DFT results

SrHfRu6Si4 (P6/mmm) was studied in PBEsol, where its formation energy equals -0.43 eV/atom. Within r²SCAN, RhPt (R-3m) is found to have a density of states within about 0.2 eV of the Fermi level of 1.634 states/eV per atom and a mean Fermi velocity of 4.373 10⁵ m/s.